{"formula": "InAu₂Ni", "case": "(100) thin film, about 8 Å thick ({110} on the underlying tetragonal axes)", "xc": "HSE", "remark": "doubtful", "density of states within about 0.2 eV of the Fermi level [states/eV per atom]": 0.329}
{"formula": "tetragonal Zr₂Si (100)", "sg": "I4/mmm", "case": "5.8 Å film", "xc": "LDA", "remark": "doubtful: it includes the strain energy of another functional's geometry", "surface energy [J/m²]": 2.18}
{"formula": "cubic TiMnF₆ (001)", "sg": "Fm3̄m", "case": "11.9 Å film", "xc": "HISS", "largest spin moment on one atom [μB]": 4.499}
{"formula": "monoclinic RbCl₂F (010)", "sg": "Cm", "case": "6.9 Å film", "xc": "GAM", "remark": "doubtful: it includes the strain energy of another functional's geometry", "surface energy [J/m²]": 0.14}
{"formula": "tetragonal CuZr₂S₄", "sg": "I4₁/amd", "xc": "r²SCAN", "lattice constant a [Å]": 7.352, "lattice constant c [Å]": 10.41}
{"formula": "tetragonal Ga₃Cs₂", "sg": "I4/mmm", "xc": "PET-MAD-S 1.6 (machine-learned potential)", "volume [Å³ per atom]": 31.6}
{"formula": "monoclinic W₄Lu₃YN₁₂", "sg": "C2", "xc": "HSE", "energy of mixing from YWN3 and LuWN3 in the C2/c structure [meV/atom]": 4.727}
{"formula": "tetragonal Ir₃Si", "sg": "I4/mcm", "xc": "r2SCAN+rVV10", "density of states within about 0.4 eV of the Fermi level [states/eV per atom]": 0.529}
{"formula": "tetragonal AgRh₂Y₃", "sg": "P4/mmm", "xc": "r²SCAN", "volume [Å³ per atom]": 21.2}
{"formula": "trigonal Co₂Fe₇ (101̄0)", "sg": "P3̄m1", "case": "13.7 Å film", "xc": "r²SCAN", "net magnetic moment [μB per atom]": 2.55}
{"formula": "Ca6Al2O", "sg": "C2/m", "case": "S substituting for O, 1 in 4", "xc": "r²SCAN", "lattice constant a [Å]": 12.06, "lattice constant b [Å]": 7.168, "lattice constant c [Å]": 7.246, "mean distance from the doped site to its 6 nearest neighbours [Å]": 2.663, "change in volume per atom [%]": 4.154}
{"formula": "trigonal Cs₃Cl₂Br (101̄0)", "sg": "P3̄m1", "case": "8.6 Å film", "xc": "HSE06@PBE", "electron affinity [eV]": 1.51}